Within r2SCAN, CuRhCaSr (space group No. 38) is found to have an electron occupation of the 4d subshell per rhodium atom of 9.0, an EF-referenced center of mass of the occupied Rh 4d partial DOS of -1.57 eV, an electron occupation of the 3d subshell per copper atom of 9.8 and an EF-referenced center of mass of the occupied Cu 3d partial DOS of -2.88 eV.
ordered Rb2Se0.5S0.5 (space group No. 166) was studied in r2SCAN+rVV10, where its electron occupation of the 4p subshell per rubidium atom equals 6.0, its Rb 4p-band center vs. VBM (occupied states) equals -10.71 eV, its electron occupation of the 4p subshell per selenium atom equals 5.4, its Se 4p-band center vs. VBM (occupied states) equals -0.25 eV, its electron occupation of the 3p subshell per sulfur atom equals 5.4 and its S 3p-band center vs. VBM (occupied states) equals -0.34 eV.
Within r2SCAN, SnBa2Ge2 (space group No. 65) is found to have an electron occupation of the 5p subshell per barium atom of 6.0, an EF-referenced center of mass of the occupied Ba 5p partial DOS of -13.84 eV, an electron occupation of the 5s subshell per tin atom of 1.7, an EF-referenced center of mass of the occupied Sn 5s partial DOS of -6.73 eV, an electron occupation of the 5p subshell per tin atom of 3.2 and an EF-referenced center of mass of the occupied Sn 5p partial DOS of -1.52 eV.
Within r2SCAN, Bi2Sc4AsSe (space group No. 10) is found to have an electron occupation of the 3d subshell per scandium atom of 1.8, an EF-referenced center of mass of the occupied Sc 3d partial DOS of -2.69 eV, an electron occupation of the 6s subshell per bismuth atom of 1.7, an EF-referenced center of mass of the occupied Bi 6s partial DOS of -11.25 eV, an electron occupation of the 6p subshell per bismuth atom of 3.9 and an EF-referenced center of mass of the occupied Bi 6p partial DOS of -2.70 eV.
Within r2SCAN, MgV2Ni9 (space group P4/mmm) is found to have an electron occupation of the 3d subshell per vanadium atom of 3.9, an EF-referenced center of mass of the occupied V 3d partial DOS of -3.14 eV, an electron occupation of the 3d subshell per nickel atom of 8.9 and an EF-referenced center of mass of the occupied Ni 3d partial DOS of -2.44 eV.
Within r2SCAN, ScMg2Al (space group Pmmm) is found to have an electron occupation of the 3d subshell per scandium atom of 2.2, an EF-referenced center of mass of the occupied Sc 3d partial DOS of -1.19 eV, an electron occupation of the 3p subshell per aluminum atom of 3.1 and an EF-referenced center of mass of the occupied Al 3p partial DOS of -2.08 eV.
Within r2SCAN, InIrZr2 (space group No. 123) is found to have an electron occupation of the 4d subshell per zirconium atom of 3.1, an EF-referenced center of mass of the occupied Zr 4d partial DOS of -2.24 eV, an electron occupation of the 5d subshell per iridium atom of 7.9, an EF-referenced center of mass of the occupied Ir 5d partial DOS of -3.36 eV, an electron occupation of the 5s subshell per indium atom of 1.1 and an EF-referenced center of mass of the occupied In 5s partial DOS of -5.95 eV.
Sr2Ir2Sn (space group C2/c) was studied in r2SCAN, where its electron occupation of the 5d subshell per iridium atom equals 8.4, its EF-referenced center of mass of the occupied Ir 5d partial DOS equals -2.30 eV, its electron occupation of the 5s subshell per tin atom equals 1.6, its EF-referenced center of mass of the occupied Sn 5s partial DOS equals -7.73 eV, its electron occupation of the 5p subshell per tin atom equals 3.1 and its EF-referenced center of mass of the occupied Sn 5p partial DOS equals -2.90 eV.
EuAsO2Br (space group No. 11) was studied in r2SCAN, where its electron occupation of the 5d subshell per europium atom equals 0.9, its Eu 5d-band center vs. VBM (occupied states) equals -5.61 eV, its electron occupation of the 4f subshell per europium atom equals 6.9, its Eu 4f-band center vs. VBM (occupied states) equals -0.14 eV, its electron occupation of the 4s subshell per arsenic atom equals 1.4 and its As 4s-band center vs. VBM (occupied states) equals -10.44 eV.
Within r2SCAN, AlRh2Sc (space group No. 123) is found to have an electron occupation of the 3d subshell per scandium atom of 1.8, an EF-referenced center of mass of the occupied Sc 3d partial DOS of -3.15 eV, an electron occupation of the 4d subshell per rhodium atom of 8.4, an EF-referenced center of mass of the occupied Rh 4d partial DOS of -3.04 eV, an electron occupation of the 3p subshell per aluminum atom of 2.2 and an EF-referenced center of mass of the occupied Al 3p partial DOS of -3.61 eV.
GaZn2Ba6 (space group No. 69) was studied in r2SCAN+rVV10, where its electron occupation of the 4p subshell per gallium atom equals 3.3 and its EF-referenced center of mass of the occupied Ga 4p partial DOS equals -0.91 eV.
CuGdGe (space group No. 194) was studied in r2SCAN, where its electron occupation of the 4s subshell per germanium atom equals 1.4, its EF-referenced center of mass of the occupied Ge 4s partial DOS equals -8.91 eV, its electron occupation of the 4p subshell per germanium atom equals 3.4 and its EF-referenced center of mass of the occupied Ge 4p partial DOS equals -2.57 eV.
RhRuTaO6 (space group P42nm) was studied in r2SCAN, where its electron occupation of the 2p subshell per oxygen atom equals 4.9 and its O 2p-band center vs. VBM (occupied states) equals -4.61 eV.
Within r2SCAN+rVV10, Cu2CsBr3 (space group No. 63) is found to have an electron occupation of the 5p subshell per cesium atom of 6.0, a Cs 5p-band center vs. VBM (occupied states) of -8.51 eV, an electron occupation of the 3d subshell per copper atom of 9.9, a Cu 3d-band center vs. VBM (occupied states) of -1.23 eV, an electron occupation of the 4p subshell per bromine atom of 5.6 and a Br 4p-band center vs. VBM (occupied states) of -3.73 eV.
Within r2SCAN, SnK2TeO6 (space group No. 146) is found to have an electron occupation of the 3p subshell per potassium atom of 6.0, a K 3p-band center vs. VBM (occupied states) of -11.08 eV, an electron occupation of the 5s subshell per tin atom of 0.7, a Sn 5s-band center vs. VBM (occupied states) of -5.73 eV, an electron occupation of the 5p subshell per tin atom of 0.9 and a Sn 5p-band center vs. VBM (occupied states) of -3.20 eV.
Within r2SCAN+U, CuPbTl2F6 (space group No. 2) is found to have an electron occupation of the 6p subshell per lead atom of 0.7, a Pb 6p-band center vs. VBM (occupied states) of -4.08 eV, an electron occupation of the 3d subshell per copper atom of 9.1, a Cu 3d-band center vs. VBM (occupied states) of -3.21 eV, an electron occupation of the 2p subshell per fluorine atom of 5.6 and a F 2p-band center vs. VBM (occupied states) of -3.16 eV.
Within r2SCAN, Cu2TiP2 (space group No. 194) is found to have an electron occupation of the 3d subshell per titanium atom of 3.0, an EF-referenced center of mass of the occupied Ti 3d partial DOS of -2.51 eV, an electron occupation of the 3d subshell per copper atom of 9.7, an EF-referenced center of mass of the occupied Cu 3d partial DOS of -3.94 eV, an electron occupation of the 3p subshell per phosphorus atom of 4.1 and an EF-referenced center of mass of the occupied P 3p partial DOS of -4.55 eV.
Within r2SCAN+U, NiYO3 (space group No. 62) is found to have an electron occupation of the 4d subshell per yttrium atom of 1.1, an EF-referenced center of mass of the occupied Y 4d partial DOS of -3.52 eV, an electron occupation of the 3d subshell per nickel atom of 8.1, an EF-referenced center of mass of the occupied Ni 3d partial DOS of -3.77 eV, an electron occupation of the 2p subshell per oxygen atom of 5.0 and an EF-referenced center of mass of the occupied O 2p partial DOS of -3.02 eV.
GaTbRb2Si4O12 (space group No. 15) was studied in r2SCAN, where its electron occupation of the 4p subshell per rubidium atom equals 6.0, its Rb 4p-band center vs. VBM (occupied states) equals -8.66 eV, its electron occupation of the 5d subshell per terbium atom equals 1.2, its Tb 5d-band center vs. VBM (occupied states) equals -2.49 eV, its electron occupation of the 4s subshell per gallium atom equals 0.5 and its Ga 4s-band center vs. VBM (occupied states) equals -6.48 eV.
Zn2CdTe3 (space group No. 9) was studied in r2SCAN+rVV10, where its electron occupation of the 4d subshell per cadmium atom equals 10, its Cd 4d-band center vs. VBM (occupied states) equals -8.41 eV, its electron occupation of the 3d subshell per zinc atom equals 10, its Zn 3d-band center vs. VBM (occupied states) equals -6.85 eV, its electron occupation of the 5s subshell per tellurium atom equals 1.9 and its Te 5s-band center vs. VBM (occupied states) equals -11.06 eV.
Within r2SCAN+rVV10, C4H9NO3 (space group No. 19) is found to have an electron occupation of the 2p subshell per carbon atom of 2.6, a C 2p-band center vs. VBM (occupied states) of -5.02 eV, an electron occupation of the 1s subshell per hydrogen atom of 0.6, a H 1s-band center vs. VBM (occupied states) of -5.66 eV, an electron occupation of the 2p subshell per oxygen atom of 4.7 and an O 2p-band center vs. VBM (occupied states) of -3.03 eV.
Within r2SCAN+rVV10, Mg3LaSb3 (space group No. 148) is found to have an electron occupation of the 5d subshell per lanthanum atom of 2.0, an electron occupation of the 4f subshell per lanthanum atom of 0.2, a La 4f-band center vs. VBM (occupied states) of -1.13 eV, an electron occupation of the 5s subshell per antimony atom of 1.7, a Sb 5s-band center vs. VBM (occupied states) of -8.84 eV and an electron occupation of the 5p subshell per antimony atom of 4.5.
Nb4C3N (space group No. 13) was studied in r2SCAN, where its electron occupation of the 4d subshell per niobium atom equals 3.5, its EF-referenced center of mass of the occupied Nb 4d partial DOS equals -4.25 eV, its electron occupation of the 2p subshell per carbon atom equals 3.2, its EF-referenced center of mass of the occupied C 2p partial DOS equals -4.76 eV, its electron occupation of the 2p subshell per nitrogen atom equals 4.2 and its EF-referenced center of mass of the occupied N 2p partial DOS equals -5.10 eV.
Zr2PdGe2 (space group C2/m) was studied in r2SCAN, where its electron occupation of the 4d subshell per zirconium atom equals 3.1, its EF-referenced center of mass of the occupied Zr 4d partial DOS equals -2.21 eV, its electron occupation of the 4d subshell per palladium atom equals 9.2, its EF-referenced center of mass of the occupied Pd 4d partial DOS equals -4.05 eV, its electron occupation of the 4s subshell per germanium atom equals 1.3 and its EF-referenced center of mass of the occupied Ge 4s partial DOS equals -9.50 eV.
Within r2SCAN, Ga6InCa2 (space group No. 164) is found to have an electron occupation of the 5s subshell per indium atom of 1.0, an EF-referenced center of mass of the occupied In 5s partial DOS of -6.15 eV, an electron occupation of the 5p subshell per indium atom of 2.3, an EF-referenced center of mass of the occupied In 5p partial DOS of -3.49 eV, an electron occupation of the 4s subshell per gallium atom of 1.2 and an EF-referenced center of mass of the occupied Ga 4s partial DOS of -6.15 eV.
Sc2Mg2PdPt2Zn (space group P-4m2) was studied in r2SCAN, where its electron occupation of the 3d subshell per zinc atom equals 10 and its EF-referenced center of mass of the occupied Zn 3d partial DOS equals -7.59 eV.
UAg6F12 (space group No. 148) was studied in r2SCAN, where its electron occupation of the 2p subshell per fluorine atom equals 5.5 and its EF-referenced center of mass of the occupied F 2p partial DOS equals -4.63 eV.
CuP15 (space group No. 2) was studied in r2SCAN+rVV10, where its electron occupation of the 3d subshell per copper atom equals 9.7, its Cu 3d-band center vs. VBM (occupied states) equals -2.53 eV, its electron occupation of the 3p subshell per phosphorus atom equals 3.3 and its P 3p-band center vs. VBM (occupied states) equals -4.18 eV.
Pt2LaSb2 (space group No. 11) was studied in r2SCAN, where its electron occupation of the 5d subshell per lanthanum atom equals 2.1, its EF-referenced center of mass of the occupied La 5d partial DOS equals -2.74 eV, its electron occupation of the 4f subshell per lanthanum atom equals 0.2, its EF-referenced center of mass of the occupied La 4f partial DOS equals -1.81 eV, its electron occupation of the 5d subshell per platinum atom equals 9.1 and its EF-referenced center of mass of the occupied Pt 5d partial DOS equals -3.75 eV.
Within r2SCAN, TiBiSe2 (space group No. 13) is found to have an electron occupation of the 4p subshell per selenium atom of 4.6 and an EF-referenced center of mass of the occupied Se 4p partial DOS of -3.69 eV.
Within r2SCAN, GaW3 (space group No. 223) is found to have an electron occupation of the 5d subshell per tungsten atom of 5.0, an EF-referenced center of mass of the occupied W 5d partial DOS of -3.10 eV, an electron occupation of the 4s subshell per gallium atom of 1.1, an EF-referenced center of mass of the occupied Ga 4s partial DOS of -8.33 eV, an electron occupation of the 4p subshell per gallium atom of 2.5 and an EF-referenced center of mass of the occupied Ga 4p partial DOS of -4.18 eV.
Within r2SCAN, Ba3Zn3TeO14P2 (space group No. 150) is found to have an electron occupation of the 5p subshell per barium atom of 5.9, a Ba 5p-band center vs. VBM (occupied states) of -10.63 eV, an electron occupation of the 3d subshell per zinc atom of 9.9, a Zn 3d-band center vs. VBM (occupied states) of -4.17 eV, an electron occupation of the 3p subshell per phosphorus atom of 1.1 and a P 3p-band center vs. VBM (occupied states) of -5.43 eV.